DFT results

Ba2YS3 (C2/m), (010) surface, 6.3 Å film / DFT (r2SCAN) / surface formation energy 0.95 J/m2
CaAg2TeSe4 (Imma) / hybrid DFT (HSE06) / calculated energy gap 0.00 eV
wolframite-type MgMoO4, Si_Mg, doped with 25% silicon / MGGAC / net magnetic moment of the simulation cell (spin only) 2.001 μB / largest on-site spin moment 0.803 μB
Ge2SSe (P3m1) / r2SCAN+rVV10 / density of electronic states g(E) within roughly 0.4 eV on either side of the Fermi level 0.045 states/eV per atom